Simulation summary

[PET-OMat-S (machine-learned potential)] Al4SbAs3 [Pm-3m]: B0 = 73 GPa
[PBEsol] tetragonal SrRuCuSi2 (strontium ruthenium copper silicide) [I-4m2]: B0 = 93 GPa
[PBEsol] CrB-type SrSi [Cmcm]: B0 = 47 GPa
[MACE-MPA-0 (machine-learned potential)] orthorhombic intermetallic FeRhCu4 [Amm2]: B0 = 155 GPa
[PBEsol] CdZn3O4 [P-4m2]: B0 = 134 GPa
[rVV10] rhombohedral Sn4Se7S [R3m]: B0 = 31 GPa
[PBEsol] orthorhombic In4GaAs5 (indium gallium arsenide) [Imm2]: B0 = 58 GPa
[MACE-MPA-0 (machine-learned potential)] InSbTe2 [P4/mmm]: B0 = 35 GPa
[PBE0+SOC] Sr2SiO4 [Fddd]: B0 = 91 GPa
[HSE06] tetragonal Al4NP2As [P-4m2]: B0 = 102 GPa
[SevenNet-l3i5 (machine-learned potential)] In4AlN2As3 [R3m]: B0 = 65 GPa
[PET-OMat-S (machine-learned potential)] Ti3Zn2CuGa6 [C2/m]: B0 = 101 GPa
[PET-OMAD-S (machine-learned potential)] AuCuIn2Te4 [I-4]: B0 = 48 GPa
[PET-OMAD-S+D3(BJ) (machine-learned potential)] tetragonal LiZnPO4 [I-4]: B0 = 69 GPa
[PBEsol] tetragonal intermetallic AuCu6Zn [P4/mmm]: B0 = 162 GPa
[rVV10] rhombohedral La2SeF2Cl2 [R-3m]: B0 = 44 GPa
[PET-OMat-S (machine-learned potential)] tetragonal La2CuSiAl6 [P4mm]: B0 = 77 GPa
[SevenNet-0 (machine-learned potential)] monoclinic Ca4Sn2Se7S [Pm]: B0 = 34 GPa
[PBEsol] tetragonal intermetallic Al2AgCu5 [P4/mmm]: B0 = 145 GPa
[PBEsol] rhombohedral CsNa2LaCl6 (cesium sodium lanthanum chloride) [R3]: B0 = 15 GPa
[PET-MAD-S 1.6 (machine-learned potential)] tetragonal intermetallic BaSr2Zn [I4/mmm]: B0 = 14 GPa
[PBEsol] monoclinic Pb4Cd2SeS3Te2 [Cm]: B0 = 58 GPa
[HSE06] SrNiBr6 [R-3m] (remark: doubtful: it relaxed to a cell whose proportions differ from the given one's by over 8%): B0 = 5 GPa
[PBEsol] rhombohedral TiNiSi4 (titanium nickel silicide) [R-3m]: B0 = 142 GPa